C at the Σ7 (321)[-111] symmetric tilt grain boundary in fcc Rh, most stable interstitial site, one solute atom per 0.81 nm² by r²SCAN (remark: this method missed its lab check) -> ΔE_seg from a bulk Rh interstitial site (negative = attractive) -0.45 eV